At the transition-state theory on ωB97M-V//r2SCAN+rVV10 level, the reaction [C2H3O2]* + Ti(NMe2)4 → NMe2* + [C2H3O2]Ti(NMe2)3 (Ti(NMe2)4 = tetrakis(dimethylamido)titanium) at a full inhibitor layer of acetic acid (bound by AcOH + NH2* → C2H3O2* + NH3; 4.3 per nm²), less one molecule per cell, on a-Si3N4 surface bearing 4.3 NH2 groups and 4.3 NH groups per nm² (supercell area 1.16 nm², p_gas = 10 Pa) (remark: not checked against measurements; its edge-sharing tetrahedra may be unusually reactive; one patch of a glass that a learned potential made; the slab has a lower form; with estimated vibrations) shows a base-10 logarithm of the unimolecular rate constant from the adsorbed state in s⁻¹ at 250 °C of -15.2.